First-principles data

According to PBEsol, Si: the Si(001) surface with 2 O and 4 H added, and 2 Si removed, structure 25a27f has an energy from the start of -4.70 eV.